orthorhombic W5Mo2 [Fmmm], (100)-plane biaxial strain: +2.25%; PBE; longest W–X distance (X = first-shell neighbor): 2.787 angstrom; strain perpendicular to the (100) plane: -1.430 %
orthorhombic WTiC [Pna2_1], (001)-plane biaxial strain: -0.75%; PBE; longest W–X distance (X = first-shell neighbor): 2.121 angstrom; strain perpendicular to the (001) plane: 0.580 %
TaWMo2N2 [P21/m], -3% uniaxial strain along [100]; PBEsol; longest W–X distance (X = first-shell neighbor): 2.223 angstrom; average transverse strain: 1.004 %
orthorhombic NbWO4 [Cmmm], under uniaxial strain of -1.5% in the [100] direction; PBEsol; longest W–X distance (X = first-shell neighbor): 2.039 angstrom; average transverse strain: 0.314 %
orthorhombic VW3 [Cmmm], (010)-plane biaxial strain: +2.4%; r2SCAN; longest W–X distance (X = first-shell neighbor): 3.202 angstrom; strain perpendicular to the (010) plane: -2.220 %
monoclinic ordered W0.75Mo0.25 [P2/m], under uniaxial strain of -0.75% in the [100] direction; PBEsol; longest W–X distance (X = first-shell neighbor): 2.732 angstrom; average transverse strain: 0.228 %
WSSe [Cm], -1.6% biaxial strain in the (100) plane; PBE+D3(BJ); longest W–X distance (X = first-shell neighbor): 2.528 angstrom; strain perpendicular to the (100) plane: 0.600 %
orthorhombic W4Mo3 [Fmm2], under uniaxial strain of -1% in the [010] direction; PBEsol; longest W–X distance (X = first-shell neighbor): 2.746 angstrom; average transverse strain: 0.310 %
orthorhombic WCr2Si6 [C222], (001)-plane biaxial strain: +2%; PBEsol; longest W–X distance (X = first-shell neighbor): 2.631 angstrom; strain perpendicular to the (001) plane: -1.054 %
monoclinic tungsten(VI) oxide [P2_1/c], under uniaxial strain of +1% in the [010] direction; PBEsol; longest W–X distance (X = first-shell neighbor): 2.066 angstrom; average transverse strain: -0.650 %
HfZrW2Cr2 [Imm2], +0.8% uniaxial strain along [010]; PBEsol; longest W–X distance (X = first-shell neighbor): 2.657 angstrom; average transverse strain: -0.268 %
W2MoO9 [Cmmm], -1.5% biaxial strain in the (001) plane; PBEsol; longest W–X distance (X = first-shell neighbor): 1.905 angstrom; strain perpendicular to the (001) plane: 0.175 %